r²SCAN+rVV10 with HSE06 band edges predicts that Ir(001) on ZrO2(110) (polar orthorhombic hafnia structure) has an electron barrier of 2.62 eV. r²SCAN+rVV10 with HSE06 band edges predicts that orthorhombic Sc2S3 (111)/cubic BaS (100) has a valence offset (film less substrate) of -0.289 eV and a conduction offset (film less substrate) of -1.42 eV. HSE06 + SOC predicts that In0.9375Ga0.0625As/In0.3125Al0.5Ga0.1875As on In0.75Al0.25As(001) has an electron barrier from the first layer into the second of 0.675 eV, a hole barrier from the first layer into the second of 0.172 eV, a calculated first layer's gap of 0.333 eV and a calculated second layer's gap of 1.18 eV. r²SCAN gives pyrochlore Os2KO6 a largest atomic moment of 0.66 μB, a magnetisation of 0.00 T, a size of the spin polarisation at Fermi level of 0.00 % and a lead of parallel spins over the best other order of -57 meV per magnetic atom.